Simulation summary

Crystal; Case; Method; Remark; Result
HfO₂(001) (monoclinic, clean surface); "C atom (bonded to H, 2 C and Ru, and to Hf of the surface; one of 2 alike) of intact adsorbed Ru(EtCp)2, adsorption density 0.95 nm⁻²"; PBEsol ΔSCF on r2SCAN+rVV10 geometries; "its lab check passed, but had no case like this; the surface is metastable, as it has a lower form; partly dissociated, with a bond stretched by over 18%; a bond of the surface opens"; core-level C 1s binding energy (from the vacuum level of the adsorbate-free surface, calibrated to one measured line) 290.06 eV
bare Si0.5Ge0.5(100), with buckled dimers (p(2×2)); C atom (bonded to 3 H and C) of intact adsorbed EtSH, coverage 0.82 per nm²; r2SCAN ΔSCF on r2SCAN+rVV10 geometries; "its lab check passed, but had no case like this; one random arrangement of the alloy"; core-level C 1s binding energy (from the vacuum level of the adsorbate-free surface, calibrated to one measured line) 290.42 eV
clean β-Si₃N₄(10-10) surface; "C atom (in C6H17HfN3; bonded to 3 H and N; 3.3 Å above the adsorbate-free surface's top heavy atom; one of 2 alike) of reacted Hf(NMe2)4 (split into C6H17HfN3 (on N and Si), H (on N) and C2H6N (on Si)), adsorption density 0.76 nm⁻²"; HSE06 ΔSCF on r2SCAN+rVV10 geometries; "its lab check passed, but had no case like this; other products may be lower"; core-level C 1s binding energy (from the vacuum level of the adsorbate-free surface, calibrated to one measured line) 291.61 eV
hydroxylated monoclinic ZrO₂(-111) surface (4.5 bridging OH/nm²); "C atom (bonded to 2 H and 2 C; one of 2 alike) of intact adsorbed BuPO3H2, adsorption density 0.75 nm⁻²"; r2SCAN ΔSCF on r2SCAN+rVV10 geometries; "its lab check passed, but had no case like this; at best metastable, as a reacted form is lower"; core-level C 1s binding energy (from the vacuum level of the adsorbate-free surface, calibrated to one measured line) 290.11 eV
hydroxylated wurtzite ZnO(0001), with 5.6 bridging OH per nm²; "C atom (in C2H5OZn; bonded to 2 H, O and C) of the adsorbed product of the step O-ZnEt* + N2O → O-Zn(OEt)* + N2 (earlier: ZnEt2 binds at O-H and loses Et as C2H6), coverage 0.92 per nm²"; HSE06 ΔSCF on r2SCAN+rVV10 geometries; "its lab check passed, but had no case like this; the slab has an unscreened polarization field; the slab's own field lowers the top's lines by roughly 0.2 eV against the substrate's; the product may have lower forms"; core-level C 1s binding energy (from the vacuum level of the adsorbate-free surface, calibrated to one measured line) 289.31 eV
amorphous SiO₂ slab with 2.1 –OSiMe3/nm² and 2.1 OH/nm² on its surface; "C atom (in C7H6O; bonded to H and 2 C; one of 5 alike) of reacted benzaldehyde (turned into C8H9O (with CH3 from the slab, on Si)), adsorption density 0.69 nm⁻²"; r2SCAN ΔSCF on r2SCAN+rVV10 geometries; "its lab check passed, but had no case like this; one small patch, and a learned potential made the glass; the surface is metastable, as it has a lower form; other products may be lower"; core-level C 1s binding energy (from the vacuum level of the adsorbate-free surface, calibrated to one measured line) 289.26 eV
hydroxylated α-Al2O3(0001), with 15.3 bridging OH per nm²; "C atom (bonded to 3 H and O; one of 4 alike) of intact adsorbed Zr(OMe)4, coverage 0.73 per nm²"; HSE06 ΔSCF on r2SCAN+rVV10 geometries; its lab check passed, but had no case like this; core-level C 1s binding energy (from the vacuum level of the adsorbate-free surface, calibrated to one measured line) 290.12 eV
bare Al(111); "C atom (in C5H7CuO2; bonded to O and 2 C; one of 2 alike) of the adsorbed product of the step Cu(acac)2 → Cu(acac)* + acac*, coverage 0.91 per nm²"; PBEsol ΔSCF on r2SCAN+rVV10 geometries; "its lab check passed, but had no case like this; the product may have lower forms; a charge-transfer final state, so the main line may lie higher"; core-level C 1s binding energy (from the Fermi level, calibrated to one measured line) 286.02 eV
bare, unpassivated (10-10) GaN; C atom (bonded to O and 2 C) of intact adsorbed acetylacetone (enol), adsorption density 1.01 nm⁻²; HSE06 ΔSCF on r2SCAN+rVV10 geometries; "its lab check passed, but had no case like this; at best metastable, as a reacted form is lower; less sure, as electrons probably drifted into a level that the hole pulls down"; core-level C 1s binding energy (from the vacuum level of the adsorbate-free surface, calibrated to one measured line) 292.12 eV
hydroxylated anatase TiO₂(001) slab with 4.7 terminally bound OH per nm² of surface; "C atom (in C2H5O; bonded to 2 H, O and C) of the adsorbed product of the step OH* + EtOH → OEt* + H2O, adsorption density 0.78 nm⁻²"; r2SCAN ΔSCF on r2SCAN+rVV10 geometries; "the real surface's full reconstruction is left out; the product may have lower forms"; core-level C 1s binding energy (from the vacuum level of the adsorbate-free surface, calibrated to one measured line) 291.70 eV